According to PBE, PtSmSi in P63/mmc, #194 (remark: 4f moments left out) has a total magnetic moment per atom of 0.00 Bohr magnetons per atom.
At the r2SCAN level, MnTi in Pm-3m, #221 shows a ΔE_f of -0.12 eV/atom.
According to r2SCAN, NiFeZr4 in I422, #97 has a highest magnetic moment on any atom of 1.69 Bohr magnetons, a magnetisation μ_0M of 0.00 T and an unsigned degree of spin polarisation at E_F of 0.0 %.
According to r2SCAN, GaFe3Zr2 in P63/mmc, #194 has a V/N of 15.2 A^3/atom.